Calculated properties

hexagonal BSiTa$_{2}$ (P6$_{3}$/mmc, no. 194), on the lattice of Ta2GaB
functional: LDA
density of states within about 0.2 eV of the Fermi level: 0.339 states/eV per atom

rhombohedral As$_{2}$PbZn (R3m, no. 160), on the lattice of ZnSnAs2
functional: HSE06
density of states within about 0.2 eV of the Fermi level: 0.046 states/eV per atom

orthorhombic B$_{4}$HfTa (Pmmm, no. 47), on the lattice of HfZrB4
functional: r2SCAN+SOC
density of states within about 0.2 eV of the Fermi level: 0.252 states/eV per atom

trigonal Hf$_{2}$Te$_{6}$Ti (P$\bar{3}$m1, no. 164), +1% biaxial strain in the (0001) plane
functional: r2SCAN+D3(BJ)-ATM
density of states within about 0.2 eV of the Fermi level: 0.273 states/eV per atom
energy relative to the unstrained cell: 1.891 meV/atom
mean in-plane stress, positive in tension: 0.918 GPa

dhcp Pd (P63/mmc), +1.6% uniaxial strain along [11-20]
functional: HSE12s
density of states within about 0.2 eV of the Fermi level: 1.066 states/eV per atom
mean Fermi velocity: 4.232 10⁵ m/s
energy relative to the unstrained cell: -19.80 meV/atom
uniaxial stress, positive in tension: -3.464 GPa

tetragonal CoAl (cobalt aluminide) (P4/mmm, no. 123)
functional: LDA
density of states within about 0.2 eV of the Fermi level: 0.460 states/eV per atom
mean Fermi velocity: 3.065 10⁵ m/s
Drude plasma energy (mean over directions): 4.120 eV
resistivity times mean free path, ρλ (mean over directions): 16.80 10⁻¹⁶ Ω m²

orthorhombic TaTi (Imma, no. 74)
functional: LAK
density of states within about 0.2 eV of the Fermi level: 1.766 states/eV per atom
mean Fermi velocity: 2.879 10⁵ m/s

cubic Cu$_{6}$InSn (Fm$\bar{3}$m, no. 225), on the lattice of Ag6InSn
functional: GAM
density of states within about 0.2 eV of the Fermi level: 0.381 states/eV per atom

Ba3PtN (Pm-3m)
functional: vdW-DF2
density of states within about 0.2 eV of the Fermi level: 0.581 states/eV per atom
shear modulus (Hill average): 17.24 GPa
Young's modulus (Hill average): 44.45 GPa
elastic constant C11: 69.82 GPa
elastic constant C12: 17.88 GPa
elastic constant C44: 13.03 GPa

orthorhombic Cu$_{2}$GeHgSe$_{2}$Te$_{2}$ (Fmm2, no. 42), +1.6% biaxial strain in the (010) plane, other dimensions held
functional: PBEsol
density of states within about 0.2 eV of the Fermi level: 0.120 states/eV per atom
energy relative to the unstrained cell: 5.226 meV/atom
mean in-plane stress, positive in tension: 1.978 GPa

Mg2AgAu4 (I4/mmm)
functional: optB86b-vdW
density of states within about 0.2 eV of the Fermi level: 0.338 states/eV per atom

orthorhombic Hf$_{3}$Ni$_{2}$Ta (Fmm2, no. 42)
functional: PBEsol
density of states within about 0.2 eV of the Fermi level: 0.865 states/eV per atom
shear modulus (Hill average): 38.97 GPa
Young's modulus (Hill average): 108.3 GPa
Drude plasma energy (mean over directions): 2.986 eV
resistivity times mean free path, ρλ (mean over directions): 16.68 10⁻¹⁶ Ω m²
Poisson's ratio (Hill average): 0.390

orthorhombic Ba$_{2}$Bi$_{3}$ (Immm, no. 71), +2% biaxial strain in the (001) plane
functional: r2SCAN
density of states within about 0.2 eV of the Fermi level: 0.470 states/eV per atom
energy relative to the unstrained cell: 7.802 meV/atom
mean in-plane stress, positive in tension: 1.513 GPa

Y4Sc (I4/m), on the lattice of La4Sc
functional: r2SCAN+SOC
density of states within about 0.2 eV of the Fermi level: 1.947 states/eV per atom

hexagonal Ag$_{4}$AuZr (P6/mmm, no. 191)
functional: PBEsol
density of states within about 0.2 eV of the Fermi level: 0.545 states/eV per atom
shear modulus (Hill average): 32.44 GPa
Young's modulus (Hill average): 89.84 GPa
elastic constant C11: 194.3 GPa
elastic constant C12: 114.8 GPa
elastic constant C13: 67.83 GPa

MnCo4Cd2In (Pmmm), on the lattice of MnCo4Al2In
functional: PBEsol
density of states within about 0.2 eV of the Fermi level: 0.967 states/eV per atom
largest spin moment on one atom: 2.608 μB

tetragonal Co$_{4}$GeSi (P4/mmm, no. 123)
functional: PBEsol+SOC
density of states within about 0.2 eV of the Fermi level: 1.486 states/eV per atom
largest spin moment on one atom: 0.277 μB
largest orbital moment on one atom, in size: 0.026 μB

hexagonal C$_{2}$Lu$_{4}$SbSn (P$\bar{6}$m2, no. 187), on the lattice of Sc4SnC2Sb
functional: r2SCAN+SOC
density of states within about 0.2 eV of the Fermi level: 0.289 states/eV per atom

hexagonal Al$_{2}$B$_{6}$Zn (P6/mmm, no. 191)
functional: LDA
density of states within about 0.2 eV of the Fermi level: 0.104 states/eV per atom

orthorhombic Mo$_{3}$Nb$_{3}$RhRu (Pmm2, no. 25)
functional: PBEsol
density of states within about 0.2 eV of the Fermi level: 1.012 states/eV per atom
shear modulus (Hill average): 94.41 GPa
Young's modulus (Hill average): 251.9 GPa
Poisson's ratio (Hill average): 0.334
longitudinal speed of sound in a polycrystal: 6.109 km/s
transverse speed of sound in a polycrystal: 3.050 km/s

tetragonal HfScSn (P4/nmm, no. 129)
functional: r2SCAN
density of states within about 0.2 eV of the Fermi level: 0.558 states/eV per atom
Drude plasma energy (mean over directions): 2.793 eV
Drude plasma energy (in the basal plane): 3.221 eV
Drude plasma energy (along c): 1.629 eV
resistivity times mean free path, ρλ (mean over directions): 24.41 10⁻¹⁶ Ω m²
resistivity times mean free path, ρλ (in the basal plane): 18.44 10⁻¹⁶ Ω m²

Sc2N (R-3m)
functional: mBEEF
density of states within about 0.2 eV of the Fermi level: 0.674 states/eV per atom
mean Fermi velocity: 2.892 10⁵ m/s

hexagonal Ag$_{3}$Ti (P6$_{3}$/mmc, no. 194), +2% biaxial strain in the (0001) plane
functional: r2SCAN-L
density of states within about 0.2 eV of the Fermi level: 0.843 states/eV per atom
spin polarisation near the Fermi level: 34.84 %
largest spin moment on one atom: 1.074 μB

hexagonal MoP (molybdenum phosphide) (P$\bar{6}$m2, no. 187), +1.2% shear strain between [11-20] and [0001]
functional: GW (G0W0 from PBEsol)
density of states within about 0.2 eV of the Fermi level: 0.406 states/eV per atom
mean Fermi velocity: 6.258 10⁵ m/s